crystal  space group  theory  result
Pb2(IO3)(PO4)  P21/c, monoclinic  DFT-r2SCAN  electron occupation of the 5p subshell per iodine atom 2.2; iodine 5p band centre (filled states only, valence band top at zero) -5.25 eV; electron occupation of the 2p subshell per oxygen atom 5.0; oxygen 2p band centre (filled states only, valence band top at zero) -2.61 eV
In2Te3  P-3m1, trigonal  r2SCAN+rVV10  electron occupation of the 5s subshell per indium atom 1.2; normalized first moment of the occupied In 5s projected density of states about E_F -5.55 eV; electron occupation of the 5p subshell per indium atom 1.8; electron occupation of the 5s subshell per tellurium atom 1.7; normalized first moment of the occupied Te 5s projected density of states about E_F -10.64 eV; electron occupation of the 5p subshell per tellurium atom 4.3
SrPt2InSi  P4/nmm, tetragonal  DFT-r2SCAN  electron occupation of the 3p subshell per silicon atom 3.0; normalized first moment of the occupied Si 3p projected density of states about E_F -4.17 eV
Na3I2Br  Immm, orthorhombic  r2SCAN+rVV10  electron occupation of the 5p subshell per iodine atom 5.7; iodine 5p band centre (filled states only, valence band top at zero) -0.99 eV; electron occupation of the 4p subshell per bromine atom 5.7; bromine 4p band centre (filled states only, valence band top at zero) -1.61 eV
La2Zn3In  Fmmm, orthorhombic  DFT-r2SCAN  electron occupation of the 5s subshell per indium atom 1.3; normalized first moment of the occupied In 5s projected density of states about E_F -5.50 eV; electron occupation of the 5p subshell per indium atom 2.8; normalized first moment of the occupied In 5p projected density of states about E_F -1.56 eV
Sc4GeCAs  I4mm, tetragonal  DFT-r2SCAN  electron occupation of the 3d subshell per scandium atom 1.8; normalized first moment of the occupied Sc 3d projected density of states about E_F -2.80 eV; electron occupation of the 4s subshell per germanium atom 1.5; normalized first moment of the occupied Ge 4s projected density of states about E_F -8.80 eV; electron occupation of the 4p subshell per germanium atom 3.5; normalized first moment of the occupied Ge 4p projected density of states about E_F -2.44 eV
FeIrPd  P4/nmm  DFT-r2SCAN  electron occupation of the 3d subshell per iron atom 6.4; normalized first moment of the occupied Fe 3d projected density of states about E_F -3.75 eV; electron occupation of the 5d subshell per iridium atom 8.0; normalized first moment of the occupied Ir 5d projected density of states about E_F -3.60 eV; electron occupation of the 4d subshell per palladium atom 9.4; normalized first moment of the occupied Pd 4d projected density of states about E_F -2.96 eV
SrZn2Sb2  Pnma, orthorhombic  r2SCAN+rVV10  electron occupation of the 3d subshell per zinc atom 10; zinc 3d band centre (filled states only, valence band top at zero) -7.82 eV; electron occupation of the 5s subshell per antimony atom 1.8; antimony 5s band centre (filled states only, valence band top at zero) -9.66 eV; electron occupation of the 5p subshell per antimony atom 4.7; antimony 5p band centre (filled states only, valence band top at zero) -2.78 eV
YRhB4  I4/mmm, tetragonal  DFT-r2SCAN  electron occupation of the 4d subshell per yttrium atom 1.7; normalized first moment of the occupied Y 4d projected density of states about E_F -3.79 eV; electron occupation of the 4d subshell per rhodium atom 8.0; normalized first moment of the occupied Rh 4d projected density of states about E_F -3.26 eV; electron occupation of the 2p subshell per boron atom 2.5; normalized first moment of the occupied B 2p projected density of states about E_F -4.68 eV
CmOBr  P4/nmm, tetragonal  r2SCAN+rVV10  electron occupation of the 4p subshell per bromine atom 5.4; bromine 4p band centre (filled states only, valence band top at zero) -2.17 eV
CoAlW2O8  P-1  r2SCAN+U  electron occupation of the 3d subshell per cobalt atom 7.2; cobalt 3d band centre (filled states only, valence band top at zero) -3.62 eV; electron occupation of the 3p subshell per aluminum atom 0.6; aluminum 3p band centre (filled states only, valence band top at zero) -6.66 eV; electron occupation of the 5d subshell per tungsten atom 3.1; tungsten 5d band centre (filled states only, valence band top at zero) -6.04 eV
C10H32CuN2O14P4  P-1, triclinic  r2SCAN+rVV10  electron occupation of the 2p subshell per carbon atom 3.2; carbon 2p band centre (filled states only, valence band top at zero) -3.98 eV; electron occupation of the 3p subshell per phosphorus atom 1.3; phosphorus 3p band centre (filled states only, valence band top at zero) -5.81 eV; electron occupation of the 2p subshell per oxygen atom 5.0; oxygen 2p band centre (filled states only, valence band top at zero) -3.51 eV
Sr2Co2GaC  Immm  DFT-r2SCAN  electron occupation of the 3d subshell per cobalt atom 7.9; normalized first moment of the occupied Co 3d projected density of states about E_F -1.94 eV; electron occupation of the 4s subshell per gallium atom 1.5; normalized first moment of the occupied Ga 4s projected density of states about E_F -6.50 eV; electron occupation of the 4p subshell per gallium atom 2.8; normalized first moment of the occupied Ga 4p projected density of states about E_F -2.08 eV
Rb2HfW3O12  R-3m, rhombohedral  DFT-r2SCAN  electron occupation of the 2p subshell per oxygen atom 4.9; oxygen 2p band centre (filled states only, valence band top at zero) -2.21 eV
ScMnC2  P63/mmc, hexagonal  DFT-r2SCAN  electron occupation of the 3d subshell per scandium atom 1.8; normalized first moment of the occupied Sc 3d projected density of states about E_F -3.32 eV; electron occupation of the 3d subshell per manganese atom 5.6; normalized first moment of the occupied Mn 3d projected density of states about E_F -2.98 eV; electron occupation of the 2p subshell per carbon atom 3.4; normalized first moment of the occupied C 2p projected density of states about E_F -5.12 eV
Na2Pt3In  R-3m  DFT-r2SCAN  electron occupation of the 5d subshell per platinum atom 9.1; normalized first moment of the occupied Pt 5d projected density of states about E_F -2.74 eV; electron occupation of the 5s subshell per indium atom 1.3; normalized first moment of the occupied In 5s projected density of states about E_F -6.15 eV; electron occupation of the 5p subshell per indium atom 2.2; normalized first moment of the occupied In 5p projected density of states about E_F -3.41 eV
Sm3Co2Ge4  C2/m  DFT-r2SCAN  electron occupation of the 5d subshell per samarium atom 2.3; normalized first moment of the occupied Sm 5d projected density of states about E_F -2.45 eV; electron occupation of the 3d subshell per cobalt atom 7.8; normalized first moment of the occupied Co 3d projected density of states about E_F -2.12 eV; electron occupation of the 4s subshell per germanium atom 1.4; normalized first moment of the occupied Ge 4s projected density of states about E_F -8.81 eV
IrSbTe  Pca21, orthorhombic  DFT-r2SCAN  electron occupation of the 5d subshell per iridium atom 8.1; iridium 5d band centre (filled states only, valence band top at zero) -2.51 eV; electron occupation of the 5s subshell per antimony atom 1.7; antimony 5s band centre (filled states only, valence band top at zero) -9.18 eV; electron occupation of the 5p subshell per antimony atom 3.2; antimony 5p band centre (filled states only, valence band top at zero) -3.21 eV
Ba2Au4GaSi3  P-4m2  DFT-r2SCAN  electron occupation of the 5p subshell per barium atom 6.0; normalized first moment of the occupied Ba 5p projected density of states about E_F -13.22 eV; electron occupation of the 5d subshell per gold atom 9.6; normalized first moment of the occupied Au 5d projected density of states about E_F -5.15 eV; electron occupation of the 4s subshell per gallium atom 1.5; normalized first moment of the occupied Ga 4s projected density of states about E_F -6.08 eV
La2S6O21  P-1, triclinic  DFT-r2SCAN  electron occupation of the 5d subshell per lanthanum atom 1.0; lanthanum 5d band centre (filled states only, valence band top at zero) -4.68 eV; electron occupation of the 4f subshell per lanthanum atom 0.2; lanthanum 4f band centre (filled states only, valence band top at zero) -2.96 eV; electron occupation of the 3p subshell per sulfur atom 1.3; sulfur 3p band centre (filled states only, valence band top at zero) -6.37 eV
Zr4Rh2N  Fd-3m, cubic  DFT-r2SCAN  electron occupation of the 4d subshell per zirconium atom 2.8; normalized first moment of the occupied Zr 4d projected density of states about E_F -2.48 eV; electron occupation of the 4d subshell per rhodium atom 8.3; normalized first moment of the occupied Rh 4d projected density of states about E_F -2.93 eV; electron occupation of the 2p subshell per nitrogen atom 4.1; normalized first moment of the occupied N 2p projected density of states about E_F -4.69 eV
TlAgTcCl6  P-31c, trigonal  r2SCAN+rVV10  electron occupation of the 6s subshell per thallium atom 1.9; thallium 6s band centre (filled states only, valence band top at zero) -3.40 eV; electron occupation of the 6p subshell per thallium atom 0.7; electron occupation of the 4d subshell per silver atom 9.9; silver 4d band centre (filled states only, valence band top at zero) -1.61 eV; electron occupation of the 4d subshell per technetium atom 5.1
Cs2MnRhS4  C2/c, monoclinic  r2SCAN+rVV10  electron occupation of the 3p subshell per sulfur atom 4.7; sulfur 3p band centre (filled states only, valence band top at zero) -3.20 eV
Gd3AlC  Pm-3m, cubic  DFT-r2SCAN  electron occupation of the 2p subshell per carbon atom 3.2; normalized first moment of the occupied C 2p projected density of states about E_F -1.72 eV